Simulation summary

Q: What does HSE03 give for NbHfZrN3 [#156]?
A: The average volume per atom is 11 Å³ per atom.